Calculated properties

wurtzite gallium mononitride (No. 186), Cd atom occupying a Ga lattice site adjacent to an As atom occupying a N lattice site, charge 0, spin 1/2, about Cs symmetry, nucleus: N with 4 Ga at 1.94 to 1.96 Å, 3.2 Å from the atom with the most spin, mean of 2 alike | DFT-HSE06 | nitrogen-14 hyperfine interaction tensor eigenvalue closest to zero: 5.65 MHz | principal component of A(¹⁴N) with the second-largest magnitude: 5.66 MHz | principal ¹⁴N hyperfine coupling constant of largest magnitude: 12.8 MHz | core-polarization contribution to the ¹⁴N isotropic hyperfine coupling constant: -2.29 MHz
2H-aluminium nitride, Li atom occupying an Al lattice site adjacent to a Hf atom occupying an Al lattice site, charge +1, spin 1, about Cs symmetry, nucleus: N with 3 Al at 1.89 to 1.91 Å and 1 Li at 2.14 Å, with the most spin, mean of 2 alike | DFT-HSE06 | nitrogen-14 hyperfine interaction tensor eigenvalue closest to zero: -7.86 MHz | principal component of A(¹⁴N) with the second-largest magnitude: -8.08 MHz | principal ¹⁴N hyperfine coupling constant of largest magnitude: 45.4 MHz | core-polarization contribution to the ¹⁴N isotropic hyperfine coupling constant: -17.6 MHz